Within HSE06 + spin-orbit coupling, YWC2 (Pnma) is found to have a σaa/τ at zero doping and T = 300 K of 120 ×10¹⁸ per Ω m s, a σaa/τ at zero doping and T = 600 K of 110 ×10¹⁸ per Ω m s, a σaa/τ at zero doping and T = 900 K of 110 ×10¹⁸ per Ω m s, a b-axis electrical conductivity per relaxation time σ/τ of the undoped material at 300 K of 310 ×10¹⁸ per Ω m s, a b-axis electrical conductivity per relaxation time σ/τ of the undoped material at 600 K of 310 ×10¹⁸ per Ω m s and a b-axis electrical conductivity per relaxation time σ/τ of the undoped material at 900 K of 320 ×10¹⁸ per Ω m s.
MgAl2S4 (R-3m, #166) was studied in r²SCAN+rVV10 and r²SCAN, where its electron Fröhlich coupling constant equals 1.19, its e⁻ polaron binding energy equals 59 meV, its polaron mass for electrons equals 0.64 m_0 and its mean energy of the longitudinal polar phonons equals 48 meV.
Na4SiO4 (P-1, #2) was studied in DFT (r2SCAN), where its E_f equals -2.28 eV atom⁻¹. When it is measured, the formation enthalpy is -2.3985 eV/atom (298 K).
Within r²SCAN+rVV10, Ca3TeS2 (P-3m1) (at 600 K) is found to have an intragranular κ_lat along the a axis (grain size 100 nm) of 2.8 W/(m K), a b-axis κph within one 100 nm crystallite of 2.8 W/(m K) and a κL along c in a single 100 nm grain of 1.8 W/(m K).